r²SCAN gives olivine-type NaHoGeO4 (absolute temperature 600 K) a phonon frequency below which 50% of the heat is carried of 53 1/cm and a phonon frequency below which 90% of the heat is carried of 155 1/cm.

r2SCAN+rVV10 gives MgCr2Te4 (Fd-3m, cubic) (absolute temperature 300 K) a phonon frequency below which 50% of the heat is carried of 38 1/cm and a phonon frequency below which 90% of the heat is carried of 79 1/cm.

r²SCAN predicts that alpha-B2O3 (P3121) (at 600 K) has a phonon frequency below which 50% of the heat is carried of 150 1/cm and a phonon frequency below which 90% of the heat is carried of 763 1/cm.

r²SCAN gives AgHfSi2O7 (C2, monoclinic) (absolute temperature 300 K) a phonon frequency below which 50% of the heat is carried of 76 1/cm and a phonon frequency below which 90% of the heat is carried of 258 1/cm.

r²SCAN predicts that Al5As3S3 (Pmm2, orthorhombic) (absolute temperature 300 K) has a phonon frequency below which 50% of the heat is carried of 56 1/cm and a phonon frequency below which 90% of the heat is carried of 121 1/cm.

r2SCAN+rVV10 gives Al2SeS2 (I4_1md, tetragonal) (absolute temperature 300 K) a phonon frequency below which 50% of the heat is carried of 35 1/cm and a phonon frequency below which 90% of the heat is carried of 204 1/cm.

r2SCAN+rVV10 gives K2S3 (Cmc2_1, orthorhombic) (absolute temperature 300 K) a phonon frequency below which 50% of the heat is carried of 47 1/cm and a phonon frequency below which 90% of the heat is carried of 100 1/cm.

r2SCAN+rVV10 predicts that AlIrBr6 (C2, monoclinic) (absolute temperature 300 K) has a phonon frequency below which 50% of the heat is carried of 37 1/cm and a phonon frequency below which 90% of the heat is carried of 80 1/cm.

r2SCAN+rVV10 gives Ba5In4Te4S7 (Imm2) (at 600 K) a phonon frequency below which 50% of the heat is carried of 34 1/cm and a phonon frequency below which 90% of the heat is carried of 92 1/cm.

r²SCAN gives NaSr3TaO6 (R-3c) (at 600 K) a phonon frequency below which 50% of the heat is carried of 58 1/cm and a phonon frequency below which 90% of the heat is carried of 183 1/cm.

r²SCAN gives Ni2Ge (Pnma) (at 600 K) a phonon frequency below which 50% of the heat is carried of 66 1/cm and a phonon frequency below which 90% of the heat is carried of 188 1/cm.

r2SCAN+U predicts that Mn2Te3O8 (C2/c, monoclinic) (absolute temperature 300 K) has a phonon frequency below which 50% of the heat is carried of 38 1/cm and a phonon frequency below which 90% of the heat is carried of 200 1/cm.